| Formula | Space group | Case | Functional | Atomic volume [Å³/atom] |
|---|---|---|---|---|
| Al2NP | R3m | - | optB86b-vdW | 15.1 |
| Cu₃Pt₃Co | Imm2, orthorhombic | biaxial ε∥ = +1.5%, (001) plane | EAM (force field) | 13.2 |
| Mo2Re2S5Se3 | Cm | +2.4% biaxial strain in the (100) plane | PBE+D3(BJ) | 18.5 |
| Si₂P₂O | Cmc2₁, orthorhombic | - | MACE-MPA-0 (machine-learned potential) | 18.9 |